crystal & space group & case & functional & remark & result \\
\hline
Rh2AuGe & P4/mmm & on the lattice of Rh2CuGe & PBEsol & - & density of states within about 0.2 eV of the Fermi level 0.497 states/eV per atom; mean Fermi velocity 4.113 10⁵ m/s \\
InAl5As6 & P3m1 & - & TPSSh & - & computed smallest direct gap 1.881 eV \\
Y₄Se₃OF₄ & I4mm & - & r²SCAN & - & volume 17.6 Å³ per atom \\
Ga₂Zn₂ScSr & P3̄m1 & - & LDA+U+SOC & - & density of states within about 0.2 eV of the Fermi level 0.426 states/eV per atom \\
NbHfSi & Ima2 & - & HSE06 & - & formation energy -0.75 eV per atom \\
Al₄RhW₃ & Cmmm & - & LDA & - & volume 14.4 Å³ per atom \\
GaCu₅ & Cmmm & - & PBEsol+D3(BJ) & doubtful: it includes the strain energy of another functional's geometry & formation energy -0.07 eV per atom \\
SrZn3In & I4mm & - & r²SCAN & without LO-TO splitting & highest zone-center phonon frequency 172 cm⁻¹ \\
β-hafnium molybdate & C2/c & - & PBEsol & - & volume 12.8 Å³ per atom \\
In₂ScLuN₄ & Cmmm & - & HSE06 & - & volume 12.5 Å³ per atom \\
LaLuCu2O2Se2 & P4mm & - & r2SCANh & - & computed band gap 2.16 eV \\
PbHf₃O₈ & Immm & ε_biax = -3% in the (001) plane, all other strains zero & PBEsol & - & energy relative to the unstrained cell 42.45 meV/atom; mean in-plane stress, positive in tension -19.01 GPa \\